Computed values

When interstitial B at the coincidence interface of Al$_3$Sc(111) with O-terminated α-quartz SiO$_2$(0001) (interfacial solute density of one atom per 0.87 nm², 3:4 surface cells in coincidence at 30°, SiO$_2$ side strained by 1.7% and 1.7%) is calculated with r²SCAN (remark: not checked against measurements; an idealized interface, with no sites tried inside the SiO2; the partner has distorted; depends on the coverage, as the displaced atoms near their own image; may depend strongly on the coverage; a lower structure may exist), the minimum segregation energy over all sites, referenced to an interstitial site in bulk Al$_3$Sc (negative = attractive) is -1.99 eV.

We ran r2SCAN on r2SCAN+rVV10 geometries on reacted H2O2 (split into H2O (on Ga) and O (on As and Ga)) on clean (110)-oriented GaAs surface (adsorbed at an areal density of 0.74/nm²) (remark: other products may be lower) and found that its adsorbate-induced vacuum level shift relative to the adsorbate-free surface is -0.31 eV.

We ran HSE06-D3(BJ)//r2SCAN+rVV10 on the reaction O-H* + As(NMe2)3 → O-As(NMe2)2* + HNMe2 (first ligand exchange) on hydroxylated α-Al2O3(0001), with 15.3 bridging OH per nm² (1.37 nm² cell) (remark: not checked against measurements; includes a rearrangement after desorption) and found that its gaseous product desorption energy is -0.99 eV.

We ran r2SCAN+rVV10//rev-vdW-DF2 on OH adsorbed on Mo(321) precovered with 3.0 (CH3)3CN per nm² (1.67 nm² cell) (remark: the same calculation in rev-vdW-DF2 missed its lab check on clean surfaces; the layer has a lower arrangement that the search missed; the search may have missed a lower arrangement of the layer) and found that its ΔE$_{form}$ (ref. H$_2$O(g) and H$_2$(g)) is -1.84 eV.

When an O atom (bonded to 4 Zn; 3.13 Å from the defect) at an O vacancy with one H 2.3 Å away (charge -1; as H on metal; the missing O was bonded to 1 In and 4 Zn; the metals nearest to the vacant site are Zn at 1.5 Å, Zn at 1.7 Å, Zn at 2.0 Å, Zn at 2.4 Å and In at 2.4 Å) in amorphous In-Zn mixed oxide with a molar In-to-Zn ratio of 1:5 is calculated with r²SCAN (remark: not checked against measurements; a learned potential made the glass; it may ionize in a larger cell; metals trap two of the electrons, and in HSE06 such forms are almost never as stable as charge +1; without the cell's charged background, about 0.2 eV higher per unit of positive charge; with the core hole its sign may differ), the initial-state O 1s core-level shift (CLS) from the mean O binding energy in the defect-free film is 0.16 eV and the initial-state oxygen 1s core-electron binding energy minus that of the same atom without the defect is 0.06 eV.

When a Re atom occupying a Si lattice site (ReSi) in Pd$_2$Si in #189 (most stable of the symmetry-inequivalent sites) is calculated with PBEsol on r2SCAN geometries (remark: not checked against measurements), the solution energy of Re relative to bulk Re and bulk Si is 4.71 eV.

We ran r²SCAN on the vacancy-H pair (Vac$_\text{Ge}$–H$_\text{i}$) in α-quartz GeO$_2$ (charge -3, atom: O with 1 Ge at 1.69 Å, 1.5 Å from the defect) and found that its ground-state Bader charge of O is -1.22 e and its Δq$_{Bader}$(O) relative to the pristine bulk is 0.04 e.

We ran HSE06 on the Al-H pair (Al$_\text{Si}$–H$_\text{i}$) in ZrSiO$_4$ in #141 (charge -1, spin 1/2, about C1 symmetry, nucleus: Zr with 8 O at 2.17 to 2.34 Å and 1 H at 2.49 Å, with the most spin) (remark: this charge is never the stable one) and found that its atomic spin population (Voronoi partitioning) is 0.719 electrons, its s-orbital spin population in the atom's PAW sphere is 0.065 electrons, its local p-channel spin population (PAW-sphere projection) is -0.003 electrons, its d-orbital spin population in the atom's PAW sphere is 0.574 electrons and its atomic f spin population ρ$_f$ (PAW sphere) is 0.001 electrons.